DFT results

crystal  space group  case  functional  remark  result
Ge(100)-2×1 with the dangling bond of every dimer atom saturated by one Cl  -  etch step (*Ge)2(*GeCl)GeCl + HF(g) → (*Ge)2GeClF + *GeHCl (HF breaking the Ge-Ge dimer bond), simulation cell of 1.28 nm²  transition-state theory on r2SCAN+rVV10  this method missed its lab check on barriers  log base 10 of the number of barrier crossings per second per open site from the gas at 25 °C and 1 Torr -16.9; log base 10 of the number of barrier crossings per second per open site from the gas at 250 °C and 1 Torr -8.3; log base 10 of the number of barrier crossings per second per open site from the gas at 600 °C and 1 Torr -3.7; log10 of the rate constant in s⁻¹ for passage from the adsorbed state through the TS at 25 °C -11.4; log10 of the rate constant in s⁻¹ for passage from the adsorbed state through the TS at 250 °C -1.1; log10 of the rate constant in s⁻¹ for passage from the adsorbed state through the TS at 600 °C 4.4
the Σ7 (321)[-111] symmetric tilt grain boundary in bcc Mo  -  -  LAK + Landauer transport  the same calculation in r2SCAN missed its lab check  area-specific resistance 0.798 fΩ m²; mean electron reflection probability 47.8 %; Landauer conductance per unit area 0.5988 ×10¹⁵ S/m²
interstitial H in loosely packed, low-density amorphous InGaZnO<sub>4</sub> (5.53 g/cm³)  -  q = -1, O–H group with O–In = 2.10, 2.23 Å and H···O = 1.94 Å to the next O  r2SCAN  a learned potential made the glass; this method's wavenumbers just missed their lab check  harmonic O-H stretching frequency 3564 1/cm; oxygen–hydrogen bond length 0.974 Å; QTAIM charge of H 0.59 e
clean (101)-oriented anatase-type TiO<sub>2</sub> surface  -  C atom (in C2H6N; bonded to 3 H and N; one of 2 alike) of the adsorbed product of the step Hf(NMe2)4 → Hf(NMe2)3* + NMe2*, adsorption density 0.86 nm⁻²  HSE06 ΔSCF on r2SCAN+rVV10 geometries  not checked against measurements; the product may have lower forms  C 1s XPS peak shift in binding energy, with C bonded to 3 H and one N in vapor-phase Hf(NMe2)4 set to zero -0.49 eV
Al at the Σ3 (111)[1-10] symmetric tilt grain boundary (coherent twin) in fcc Ir  -  substituting for Ir, 5.21 solute atoms per nm²  r2SCAN  -  d<sub>min</sub>(Al-Ir) 2.69 Å; QTAIM (Bader) atomic charge of the Al solute 2.31 e; dilation normal to the GB plane relative to the clean GB -0.03 Å
hydroxylated (110) face of rutile SnO<sub>2</sub> with 4.7 terminal OH and 4.7 bridging OH per nm²  -  reaction (O)2Sn(NMe2)2* + H2O → (O)2Sn(NMe2)(OH)* + HNMe2 (co-reactant's ligand exchange; following O-H* + Sn(NMe2)4 → O-Sn(NMe2)3* + HNMe2 and then O-H* + O-Sn(NMe2)3* → (O)2Sn(NMe2)2* + HNMe2; the grafted Sn is bonded to two O of the surface), A = 1.29 nm² per surface cell  r2SCAN+rVV10  sensitive to the slab's thickness; the starting fragment isn't quite the equation's  transition-state Bader charge of the reacting Sn atom 2.33 e; transition-state Bader charge of the reacting N atom -1.21 e; transition-state Bader charge of the reacting O atom -1.21 e; transition-state Bader charge of the reacting H atom 0.57 e
Ru-for-Rh substitution at the Σ5 (310)[001] symmetric tilt grain boundary in RhAl of CsCl type  -  site of lowest segregation energy, one solute atom per 0.84 nm²  r2SCAN  -  nearest Al neighbour distance from the Ru solute 2.48 Å; nearest Rh neighbour distance from the Ru solute 2.94 Å; Voronoi cell volume of the Ru solute 13.1 Å3
ZrO2  P42/nmc  P on Zr's site  r2SCAN  -  Bader charge on P for defect charge state q = +1 3.85 e; Bader charge on P for defect charge state q = -1 2.34 e